An O atom (bonded to 2 In, 1 Ga and 1 Zn; 3.58 Å from the defect) at interstitial H (charge +1; as a hydroxyl; nearest metals Ga at 2.3 Å, Zn at 2.5 Å, In at 2.6 Å, In at 2.9 Å and Ga at 2.9 Å) in a-In–Ga–Zn–O with cation ratio In:Ga:Zn = 1:3:6 was studied in LAK on r2SCAN geometries (remark: such values missed their lab check; a learned potential made the glass), where its ¹⁷O NMR quadrupolar coupling parameter C_Q equals -3.21 MHz.

Within r2SCAN, an In atom (bonded to 5 O; 2.80 Å from the defect) at interstitial H (charge -1; as a hydroxyl; nearest metals Zn at 2.6 Å, In at 2.8 Å, Ga at 2.9 Å, Ga at 2.9 Å and In at 3.1 Å) in low-density non-crystalline InGaZnO4 (mass density 5.53 g/cm³) (remark: such values missed their lab check, which had only other elements; a learned potential made the glass; it may ionize in a larger cell; metals trap two of the electrons, and in HSE06 such forms are almost never as stable as charge +1) is found to have an indium-115 quadrupolar coupling C_Q of 220 MHz and an EFG asymmetry parameter η of 0.89.